compound  system  functional  remark  G(reactant complex) − G(separated reactants) at 25 °C [kJ mol⁻¹]  ΔG_TS1 referenced to the separate reactants (Si–F bond making and H transfer, T = 25 °C) [kJ mol⁻¹]  G(first intermediate, adduct) − G(separated reactants) at 25 °C [kJ mol⁻¹]  free energy of intermediate 2 (an adduct) with respect to the isolated reactants at 25 °C [kJ mol⁻¹]  TS3 free energy vs. free reactants (Si-O bond rupture, 25 °C) [kJ mol⁻¹]  free energy of the product complex with respect to the isolated reactants at 25 °C [kJ mol⁻¹]
Si-O bond breaking by HF(aq) in SiO2 modeled as a Si(OH)F2-OSiH3 cluster  2 further explicit waters, etchant at 1 mol/L, associative path  r2SCAN-D4/SMD//B3LYP-D4  this method missed its lab check  12.4  27.3  8.7  21.0  29.1  21.4